Calculated properties

Calculations on C5H5ClIAs in P21/m with DD-r²SCANH yield a computed minimum vertical band gap of 4.502 eV.
With DFT-HSE06, we obtain for NpAsTe in P4/nmm a mean density of states in a window of roughly ±0.2 eV centred on EF of 0.622 states/eV per atom, a spin polarisation of the electronic states near the Fermi level of 77.09 % and a largest single-site spin moment (m_max) of 3.328 μB.